First-principles data

r2SCAN on r2SCAN+rVV10 geometries run on clean Ge(100)-p(2×2) with buckled dimers, surface Ge atom (bonded to 3 Ge, and to O of the adsorbate; 0.6 Å below the adsorbate-free surface's top heavy atom; one of 2 alike) beside intact adsorbed O3, adsorbed at a surface density of 0.78 × 10¹⁴ per cm² (remark: at best metastable, as a reacted form is lower) finished: ground-state Bader charge of Ge = 0.51 e, q_Bader(Ge) with the core hole (hole charge included) = 0.30 e, initial-state Ge 3d5/2 CLS range over like atoms (max − min) = 0.19 eV